First-principles data

Formula  Symmetry  Case  Theory  Remark  Highest phonon wavenumber at q = 0 (without LO–TO splitting) [cm⁻¹]
ordered Cs0.5Rb0.5GeF3  Pm  -  PET-MAD-S 1.6 (machine-learned potential)  without LO-TO splitting  562
SrAg5  P6/mmm  cell parameters taken from SrMg5  r²SCAN  without LO-TO splitting  78
Cd3Zn3S2Te4  Cm  biaxially strained by +1.5% in the (001) plane  r²SCAN  without LO-TO splitting  269
GaScIn2N4  Cm  +2% biaxial strain in the (100) plane, other dimensions held  MACE-MPA-0 (machine-learned potential)  without LO-TO splitting  525
ordered Mg0.25Hg0.25Zn0.25Cd0.25Te  Cm  biaxially strained by -2% in the (010) plane  HSE  without LO-TO splitting  258
ordered In0.2Ga0.8As0.4Sb0.6  Imm2  biaxially strained by +1% in the (001) plane  r²SCAN  without LO-TO splitting  246
ordered Cd0.5Hg0.5S  R3m  -  r²SCAN  without LO-TO splitting  291
ordered In0.25Ga0.75P0.75As0.25  R3m  biaxially strained by -0.5% in the (0001) plane  CHGNet 0.3.0+D3(BJ) (machine-learned potential)  without LO-TO splitting  244